Simulation summary

Calculations on tetragonal LiCuGa₂S₄ (space group I-42m, tetragonal) with optB86b-vdW yield a computed width of the largest electronic gap close to EF of 1.162 eV and a computed energy separation between the highest filled and lowest empty states of 1.162 eV.